Formula & Symmetry & Case & Method & Result \\
\hline
PdV4TiSb2 & No. 115 & - & r²SCAN & atomic volume 16 A^3/atom \\
NiHfF6 & R-3 & - & r2SCAN+U & maximum local moment m_max 1.77 μB; net magnetization 0.00 T; energy of the lowest non-ferromagnetic order relative to the ferromagnetic state -1 meV per magnetic atom \\
V2MnCl6 & No. 34 & - & r2SCAN+U+rVV10 & magnetic moment 0.6 μB per atom \\
La2NiFeO6 & C2/m & - & PBE+U & mass per unit volume 6.60 g/cm3 \\
Rb2CaVF6 & Fm-3m & - & harmonic phonons (r2SCAN+U, with PBE+U's Born charges) & lowest optical phonon frequency at Γ from r2SCAN+U (negative if imaginary) 56 cm⁻¹; r2SCAN+U wavenumber of the highest optical mode at Γ excluding the non-analytical term 500 cm⁻¹; wavenumber of the softest cell-doubling mode from r²SCAN+U (negative when imaginary) 61 cm⁻¹; lowest phonon frequency ω_min in r2SCAN+U (negative if imaginary, otherwise set to 0) 0 cm⁻¹; upper limit of the r²SCAN+U phonon spectrum 519 cm⁻¹; ⟨ω_ph⟩ (r2SCAN+U) 211 cm⁻¹ \\
Be6As3P & No. 5 & - & r²SCAN & mass per unit volume 3.59 g/cm3; E_coh per atom 3.69 eV/atom \\
NbTlO4 & No. 13 & - & r2SCAN+rVV10 & magnetic moment 0.0 μB per atom \\
BiAu2Cs2 & No. 15 & - & HSE06 & calculated energy gap 1.9 eV \\
ZnAgF3 & No. 123 & - & r2SCAN+U & ΔE_f -2.0 eV/atom \\
TlHgPt2Rb & No. 119 & - & r²SCAN & atomic volume 25 A^3/atom \\
SnMnCa & No. 129 & - & r2SCAN+rVV10 & ΔE_f -0.6 eV/atom \\
Fe4Ni5S8 & No. 216 & - & r²SCAN & ΔE_f -0.5 eV/atom \\
Pt3Rb2O4 & No. 166 & - & r2SCAN+rVV10 & magnetic moment 0.0 μB per atom \\
Fe2Ba3O5 & No. 71 & - & r2SCAN+U & maximum local moment m_max 3.38 μB; net magnetization 0.00 T; energy of the lowest non-ferromagnetic order relative to the ferromagnetic state -90 meV per magnetic atom \\
TiZr5Ca6F36 & No. 12 & - & PBE0 & atomic volume 19 A^3/atom \\
GaCuSr2O3S & No. 129 & - & r²SCAN & magnetic moment 0.0 μB per atom \\
YPtGe & P-62m & - & r²SCAN & calculated energy gap 0.0 eV \\
chlorine difluoride (ClF2) & No. 2 & - & r2SCAN+rVV10 & magnetic moment 0.0 μB per atom \\
ThNiP & P4/nmm & - & r²SCAN & atomic volume 18 A^3/atom \\
ScMnBa2O5 & No. 62 & - & r2SCAN+U & atomic volume 15 A^3/atom \\
CsAgHgTe2 & Cmme & - & HSE06 & calculated smallest direct band-gap energy E_g,dir 1.94 eV \\
BeMnF4 & I-42m & - & r2SCAN+U & maximum local moment m_max 4.33 μB; net magnetization 0.00 T; energy of the lowest non-ferromagnetic order relative to the ferromagnetic state -10 meV per magnetic atom \\
Pb4Ni2Lu3 & No. 174 & - & r²SCAN & atomic volume 23 A^3/atom \\
InAuK2Sb2 & No. 25 & - & HSEsol & magnetic moment 0.0 μB per atom \\
Cr2Li2Si2O11 & No. 146 & - & HSE06 & calculated smallest direct band-gap energy E_g,dir 4.14 eV \\
PtScH & No. 187 & - & a learned potential, which relaxed it where DFT didn't & MLFF-relaxed volume 13.50 A^3/atom; formation energy from geometry optimization with a machine learning interatomic potential alone -0.489 eV/atom; energy above hull (E_hull) from relaxation with only a machine learning interatomic potential 451 meV atom⁻¹ \\
HfBaLi2Si2O8 & No. 147 & - & HSE06 & atomic volume 12 A^3/atom \\
VCaF6 & No. 225 & element: K & derived from the filling of voids (a learned potential's choice of filling) & K insertion capacity 110 mAh/g \\
CaFeNiAs2 & I-4m2 & j: 0.6, double counting: fixed, kelvin: 600 & PBEsol+DMFT at 600 K with J = 0.6 eV and a fixed double counting & DMFT magnetic-ion character of the band-edge states (lesser of the two edge values, 0 if there is no gap or a broad band defines it) 0.0 % \\
Cr2AuLiO4 & No. 164 & - & r2SCAN+U & magnetic moment 0.0 μB per atom \\
Pd3FeHg2Se6 & No. 164 & - & r²SCAN & calculated energy gap 0.0 eV \\
EuCa2O3 & No. 164 & - & r²SCAN & mass per unit volume 5.32 g/cm3; formation energy ΔE_cp relative to the most competing phases 29 meV atom⁻¹; E_coh per atom 5.61 eV/atom; total DOS at the Fermi energy 0.22 per eV per atom \\